Calculated properties

| compound | symmetry | system | method | remark | electron affinity [eV] |
|---|---|---|---|---|---|
| (103) Cu₂CdSiSe₄ surface | I-42m, No. 121 | terminated by Se over Si, from the bulk band edges | HSE06 hybrid DFT | - | 4.22 |
| (010) GaAl₂As₃ surface | Cc, No. 9 | terminated by GaAlAs₂ over Al₂As₂, from the bulk band edges | HSE06 hybrid DFT | - | 3.58 |
| AgSCN | C2/c | (10-1) surface, ending in S over C, from the bulk band edges | HSE06 hybrid DFT | - | 2.95 |
| (001) Ba₂SiTe₂Se₂ surface | P2₁/m, No. 11 | terminated by Ba over Te, from the bulk band edges | HSE06 hybrid DFT | - | 1.86 |
| YCuO3 | Pbcm | (010) surface, ending in YO2 over Cu, from the bulk band edges | HSE06 hybrid DFT | - | 4.44 |
| (101) GaCrTeO₆ surface | P4₂nm, No. 102 | terminated by O over Cr, from the bulk band edges | r²SCAN+U | - | 4.09 |
| CuPt-ordered GaAlAs2 | R3m | (01-18) surface, ending in GaAlAs2 over GaAlAs2, from the bulk band edges | r2SCAN meta-GGA | - | 3.98 |
| CsHSO₄ (cesium bisulfate) | P2₁/c, No. 14 | (010) face, terminated by half a layer of O over O, from the bulk band edges | r2SCAN meta-GGA | - | 1.14 |
| (001) Ba₃Te₄O₁₁ surface | P-1, No. 2 | terminated by O (out of BaO₃) over Te, BaO₂ (out of BaO₃) and O, from the bulk band edges | HSE06 hybrid DFT | - | 1.27 |
| Ba₂Si (dibarium silicide) | Pnma, No. 62 | (001) face, terminated by Ba over Si, from the bulk band edges | HSE06 hybrid DFT | - | 1.63 |
| (110) ZrGe₂O₆ surface | C2/c, No. 15 | terminated by O over O and Zr, from the bulk band edges | r2SCAN meta-GGA | - | 2.73 |
| (201) Sr₆Sc₂Al₄O₁₅ surface | C2, No. 5 | terminated by O (out of SrAlO) over SrAl (out of SrAlO) and O, from the bulk band edges | r2SCAN meta-GGA | - | 2.38 |
| (110) β-boron trioxide surface | - | terminated by BO over O, from the bulk band edges | HSE06 hybrid DFT | - | -1.40 |
| (101) orthorhombic Gd₂TiO₅ surface | - | terminated by O over Ti, from the bulk band edges | r2SCAN meta-GGA | - | 2.61 |
| NaNbO2F2 | P21/c | (001) surface, ending in O over NaF, from the bulk band edges | HSE06 hybrid DFT | - | 3.99 |
| CrSbSe3 | Pnma | (001) surface, ending in Se over Sb, from the bulk band edges | HSE06 hybrid DFT | - | 4.16 |
| (010) ZnCoP₂O₇ surface | P2₁/c, No. 14 | terminated by Zn over Co, from the bulk band edges | HSE06 hybrid DFT | - | 2.34 |
| (112) La₃MoN₅ surface | I4/mcm, No. 140 | terminated by half a layer of La₄N₂ over 2 N, from the bulk band edges | HSE06 hybrid DFT | - | 0.98 |
| (0001) BaAg₂MnV₂O₈ surface | P-3, No. 147 | terminated by half a layer of Ba over O, from the bulk band edges | r²SCAN+U | - | 1.97 |
| (0001) KCdZn₂(BO₃)₂F surface | P-31c, No. 163 | terminated by KF over Zn, from the bulk band edges | r2SCAN meta-GGA | - | 1.62 |
| (130) Ba₂InGaO₅ surface | Imma, No. 74 | terminated by half a layer of Ga over O, from the bulk band edges | HSE06 hybrid DFT | - | 2.01 |
| (0001) Ca₂NI surface | P6₃/mmc, No. 194 | terminated by half a layer of I over Ca, from the bulk band edges | r2SCAN meta-GGA | - | 3.07 |
| (10-11) Sr₃LaRhO₆ surface | R-3c, No. 167 | terminated by half a layer of Rh over O, from the bulk band edges | r2SCAN meta-GGA | - | 1.74 |
| (110) Sr₃Ga₂As₄ surface | C2/c, No. 15 | terminated by As over Ga, from the bulk band edges | HSE06 hybrid DFT | - | 2.39 |
| (010) SnGe₃Te₄ surface | Pmn2₁, No. 31 | terminated by 2 Ge over SnTe₄, from the bulk band edges | r²SCAN+rVV10 | - | 3.74 |
| (331) half-Heusler HfIrSb surface | - | terminated by Sb over Ir, from the bulk band edges | HSE06 hybrid DFT | - | 2.93 |
| (101) CuCd₂GaTe₄ surface | I-42m, No. 121 | terminated by half a layer of Cu over Te, from the bulk band edges | r²SCAN+rVV10 | - | 4.23 |
| (100) C₃H₆KO₇P surface | P2₁2₁2₁, No. 19 | terminated by KHO (out of KHO₂) over HO, HO (out of HC₂O), half a layer of O, P, 2 C (out of HC₂O), O, H, O (out of KHO₂) and H₂C, from the bulk band edges | HSE06 hybrid DFT | - | -0.25 |
| PrCrTeO6 | P-31c | (10-10) surface, ending in Cr (out of CrTe) over half a plane of O, half a plane of O, Te (out of CrTe) and Pr2O4, from the bulk band edges | r²SCAN+U | 4f levels left out | 2.69 |
| (001) tetragonal double perovskite Sr₂GaSbO₆ surface | - | terminated by Sr₂O₂ over GaSbO₄, from the bulk band edges | r2SCAN meta-GGA | - | 1.89 |
| (110) Mg₂GaPN₄ surface | Pmn2₁, No. 31 | terminated by Ga over N, from the bulk band edges | r2SCAN meta-GGA | - | 1.34 |
| (101) SrMgAsF surface | P4/nmm, No. 129 | terminated by As over MgF, from the bulk band edges | HSE06 hybrid DFT | - | 3.14 |